Calculated properties

## amorphous InGaZnO4 (cooled at 3 K/ps), O atom (of a hydroxyl; neighbours In at 2.17 Å (which has 6 O), In at 2.18 Å (6 O), In at 2.37 Å (4 O); H at 0.990 Å; 0.99 Å from the defect) at interstitial H (charge -1; as a hydroxyl; nearest metals Zn at 2.2 Å, In at 2.6 Å, Ga at 2.6 Å, In at 2.7 Å and In at 2.8 Å)
DFT (r2SCAN) results
remark: not checked against measurements; a learned potential made the glass; metals trap two of the electrons, and in HSE06 such forms are almost never as stable as charge +1; includes a lasting rearrangement of the glass; without the cell's charged background, about 0.2 eV higher per unit of positive charge; with the core hole its sign may differ
initial-state O 1s binding-energy shift (relative to its element's mean in the defect-free film): 0.86 eV
initial-state O 1s binding-energy shift (relative to the same atom without the defect): 1.29 eV